First-principles data

slab model of the orthorhombic Pca21 HfO₂ (101) surface (free-standing, 8 cation layers), polar axis c, at -1.5% biaxial strain, bare by r2SCAN+rVV10 (remark: not checked against measurements; includes the effect of the field from its faces' net charge; it may have no barrier to the lower form; only metastable) → surface excess energy per unit area, averaged over both sides and referenced to the equally strained crystal 2.419 J m⁻², relative energy (unstrained monoclinic P21/c bulk taken as zero) 731.6 meV per cation, excess energy over the most stable geometry identified for the same slab 28 meV per cation